Bi2Si3Se9 in P63/m, no. 176
functional: SevenNet-0+D3(BJ) (machine-learned potential)
average volume per atom: 29.5 A^3/atom

Ta2O5 in C2/m
functional: B3LYP
calculated electronic band gap: 5.03 eV
experiment: Ta2O5 (phase not stated): band gap 4.2 eV (300 K)

C7H3ClN2O2 in P-1, no. 2, +2.25% biaxial strain in the (001) plane, other dimensions held
functional: r²SCAN+D3(BJ)
reciprocal of the direction-averaged inverse hole effective mass: 3.755 mₑ
total energy per atom referenced to zero strain: 0.755 meV/atom
direction-averaged in-plane stress σip (positive for tension): 0.414 GPa

MoPdTe4 in P21/c, no. 14
functional: r2SCAN meta-GGA
Debye temperature ΘD from the average sound velocity: 280.1 K